[r2SCAN on HSE06 geometries] monoclinic zirconia (P2_1/c), Ge(Zr)-Sc(Zr) associate, charge 0, spin 1/2, about C1 symmetry, nucleus: Zr with 7 O at 2.04 to 2.29 Å, 6.73 Å from the atom with the most spin (remark: a lower, rearranged state exists): quadrupole coupling eQVzz/h of ⁹¹Zr = -24.2 MHz, net spin on the atom (in its Voronoi cell) = 0.000 electrons